First-principles data

r2SCAN predicts that a (11-20)-oriented Al2AsGaSr surface (P3m1, No. 156) (thickness t = 8.5 Å) has a calculated smallest direct gap of 0.353 eV.
HSE06 gives ordered Sc0.5Ga0.5N (P3m1, No. 156) a calculated band gap of 3.29 eV.
PBE predicts that BaAl2P2 (P63/mmc) has a volume of 24.6 Å³/atom.
PBEsol predicts that tin on the aluminum site in MoSi2-type Al2Fe (substituted fraction x = 1/18) has a net spin moment of the cell of 1 μB and a largest spin moment on one atom of 0.185 μB.
r²SCAN+SOC gives a (111)-oriented alpha′-Ag3In surface (Pm-3m, No. 221) (thickness t = 4.9 Å) (remark: doubtful) a density of states within about 0.2 eV of the Fermi level of 0.297 states/eV per atom.
As measured, AgBr (rock salt, Fm-3m) has a bulk modulus of 40.6 GPa (single crystal, from stiffness constants). r²SCAN+D4 predicts that zinc-blende silver monobromide has a bulk modulus of 34 GPa.
r2SCAN predicts that WSiGe (Pmmn) has a lattice constant a of 3.265 Å, a lattice constant b of 7.984 Å and a lattice constant c of 6.557 Å.
PBEsol predicts that potassium on the cesium site in C6Cs2IrLiN6 (Fm-3m, No. 225) (substituted fraction x = 1/4) has a substitution energy of 0.56 eV.